Simulation summary

At the SOGGA level, Sr₂MnNbO₆ (space group Fm3̄m) (input cell with Fm-3m symmetry) (remark: doubtful) shows a V/N of 12 Å³/atom.